DFT results

DFT-r2SCAN gives tetragonal Cs$_{2}$AlTaO$_{5}$ (P4/nmm) a magnetic moment of 0.0 μB per atom.
DFT-PBE predicts that monoclinic PrCuPtO$_{4}$ (C2/c) (remark: 4f moments left out) has a magnetic moment of 0.1 μB per atom.
DFT-HSE06 predicts that orthorhombic Na$_{2}$HgF$_{4}$ (Cmmm) has a magnetic moment of 0.0 μB per atom.
r2SCAN+rVV10 predicts that monoclinic Rb$_{2}$BaCrI$_{6}$ (P2$_{1}$) has a magnetic moment of 0.0 μB per atom.